Crystal	Space group	Functional	Result
Al1 Ca1 Cu1 Ni1	R3m	r²SCAN	Ni 3d electron count per atom (filled states) 9.0; nickel 3d band centre (filled states only, Fermi level at zero) -1.67 eV; Cu 3d electron count per atom (filled states) 9.8; copper 3d band centre (filled states only, Fermi level at zero) -3.39 eV; Al 3p electron count per atom (filled states) 2.9; aluminum 3p band centre (filled states only, Fermi level at zero) -2.66 eV
C₄H₃CuI₂N₂	P2₁/c	r2SCAN+rVV10	nearest-neighbour C–H distance 1.08 angstrom; nearest-neighbour C–N distance 1.34 angstrom; nearest-neighbour Cu–N distance 1.96 angstrom; nearest-neighbour C–I distance 2.10 angstrom; nearest-neighbour Cu–I distance 2.68 angstrom